{"compound": "MoSi2(s) growth from the gas-phase reactants Mo(C6H6)2 + 2 SiH2I2 with C6H6, 3 C2H2 and 4 HI as gaseous by-products", "method": "rev-vdW-DF2", "remark": "this method missed its lab check, putting depositions too far uphill", "reaction energy from total electronic energies [eV]": 6.54, "reaction free energy at 200 °C with each gas at 1 bar [eV]": 2.56, "reaction free energy at 300 °C with each gas at 1 bar [eV]": 1.83, "reaction free energy at 400 °C with each gas at 1 bar [eV]": 1.08}
{"compound": "amorphous gallium zinc oxide with an atomic Ga:Zn ratio of 1:1", "system": "Zn atom (bonded to 4 O; 3.79 Å from the defect) at interstitial H (charge +1; as a hydroxyl; nearest metals Zn at 2.2 Å, Ga at 2.3 Å, Zn at 2.4 Å, Zn at 2.6 Å and Ga at 2.6 Å)", "method": "r²SCAN", "remark": "not checked against measurements; a learned potential made the glass; without the cell's charged background, about 0.2 eV higher per unit of positive charge; with the core hole its sign may differ", "Zn 1s BE shift (initial state only) vs. mean Zn BE of the defect-free film [eV]": 0.10, "defect-induced initial-state shift in the Zn 1s binding energy of the same atom [eV]": 0.15}